{"formula": "a free-standing (111) film of 2 cation layers cut from polar orthorhombic (Pca21) ZrO2", "case": "polar axis c, with 4 × (O replaced by 2 F) on each face per 46 Å² cell, faces named by its polarization as cut", "xc": "r²SCAN+rVV10", "remark": "not checked against measurements; the film left that phase as it relaxed, and what it became depends on the search; the phase may yet survive in DFT", "mean bond length of F bound to 3 cations (at the polarization's negative face) [Å]": 2.23, "mean Bader charge of F bound to 3 cations (at the polarization's negative face) [e]": -0.79}
{"formula": "monoclinic HfO2", "sg": "P21/c", "case": "Ca on Hf's site next to F on O's site, charge 0, spin 1/2, on the O site with 3 Hf at a mean 2.08 Å, about C1 symmetry, nucleus: O with 1 O at 2.13 Å and 4 Hf at 2.21 to 2.34 Å, 2.13 Å from the atom with the most spin", "xc": "r²SCAN on HSE06 geometries", "remark": "this charge is never the stable one; in a test radical the isotropic part was over 25% off the all-electron value", "isotropic ¹⁷O hyperfine coupling a [MHz]": -84.2, "axial ¹⁷O hyperfine coupling b (A∥ = a + 2b) [MHz]": -57.9}
{"formula": "protonolysis channel of the gas-phase Al(CH3)2Cl + CH3C(O)OH reaction leading to Al(CH3C(O)O)(CH3)Cl + CH4", "xc": "PBE0-D3(BJ)//ωB97X-D3(BJ)", "reaction enthalpy at 298 K [kJ/mol]": -208.0}
{"formula": "cubic tantalum(IV) carbide", "sg": "Fm-3m, no. 225", "case": "fully relaxed (110)[1-10] shear deformation", "xc": "DFT-r2SCAN", "remark": "past the first instability in r2SCAN", "volume change (at 24.5% shear strain) [%]": 8.1}
{"formula": "bare Cu2O(111)", "case": "reaction InMe3 → InMe2* + Me* (dissociative adsorption), slab area 1.24 nm² per cell", "xc": "rev-vdW-DF2//r²SCAN+rVV10", "remark": "not checked against measurements; the reference surface relaxed to a lower form; the surface rearranged as it relaxed", "reaction energy (from the separated reactants to the product) [eV]": -1.71}
{"formula": "hexagonal Ta5N6", "sg": "P63/mcm, no. 193", "case": "Cd_Ta center, most stable of the symmetry-inequivalent sites", "xc": "DFT-r2SCAN", "Bader charge of Cd [e]": 1.18, "magnetic moment of Cd [μB]": 0, "relaxation volume [Å³]": 4.8, "shortest Cd-N distance [Å]": 2.24}
{"formula": "amorphous Ta2O5 with 4.7 OH per nm²", "case": "C atom (in C3H7AlO; bonded to 3 H and C; 1.6 Å above the adsorbate-free surface's top heavy atom) of the adsorbed product of the step O-H* + O-AlMe(OiPr)* → (O)2Al(OiPr)* + CH4 (earlier: AlMe2(OiPr) monomer binds at O-H and loses Me as CH4), coverage 0.79 per nm²", "xc": "PBEsol ΔSCF on r²SCAN+rVV10 geometries", "remark": "its lab check passed, but had no case like this; one small patch, and a learned potential made the glass; the surface is metastable, as it has a lower form; the product may have lower forms", "core-level C 1s binding energy (from the vacuum level of the adsorbate-free surface, calibrated to one measured line) [eV]": 289.71}
{"formula": "the reactant complex of the gas-phase ligand exchange PtF6 + Ga(CH3)3 → Pt(CH3)F5 + Ga(CH3)2F", "case": "triplet", "xc": "ωB97X-D3(BJ)", "Pt-F distance (bond that the reaction breaks) [Å]": 1.99, "Pt-F Mayer bond order (bond that the reaction breaks)": 0.46, "Ga-C distance (bond that the reaction breaks) [Å]": 1.94, "Ga-C Mayer bond order (bond that the reaction breaks)": 1.15, "Pt-C distance (bond that the reaction forms) [Å]": 4.08, "Pt-C Mayer bond order (bond that the reaction forms)": 0.00}
{"formula": "h-boron nitride", "sg": "P63/mmc, no. 194", "case": "O_N–O_N complex, at the measured lattice, charge +1, spin 1/2, about Cs symmetry, nucleus: N with 3 B at 1.44 Å, 3.11 Å from the atom with the most spin", "xc": "r²SCAN on HSE06 geometries", "quadrupole coupling eQVzz/h of ¹⁴N [MHz]": -0.10, "net spin on the atom (in its Voronoi cell) [electrons]": 0.047}
{"formula": "amorphous oxide with a metal composition of In:Ga:Zn = 1:2:1", "case": "Zn atom (bonded to 4 O at 1.94 to 2.08 Å) (the higher in coupling of 2 such), melt-quench model no. 7, without defects", "xc": "HSE06 on r²SCAN geometries", "remark": "such values missed their lab check; a learned potential made the glass; the sign means little, as η is near 1", "quadrupole coupling C_Q of ⁶⁷Zn [MHz]": -23.1}
{"formula": "Mg", "sg": "P63/mmc", "case": "(11-20) surface, 15.9 Å slab, relaxed in the 1×1 cell, cut between atomic planes 1.59 Å apart", "xc": "DFT-r2SCAN", "work function [eV]": 3.5, "experiment": "Mg (hcp, P63/mmc): work function = 3.64 eV (photoelectric)"}
{"formula": "Si–O bond cleavage by aqueous OH⁻ in the low-k organosilicate cluster model Si(CH3)(OH)2-OSiH3", "case": "no extra explicit H2O, [etchant] = 1 M, associative mechanism", "xc": "r²SCAN-D4/SMD//B3LYP-D4", "remark": "this method missed its lab check; with so few waters the barrier may be far off", "Gibbs energy barrier at 25 °C (largest rise from the reactants or any minimum reached first) [kJ/mol]": 60.1, "log10 of the Eyring rate per bond in s⁻¹ (25 °C, 1 mol/L of etchant)": 2.3}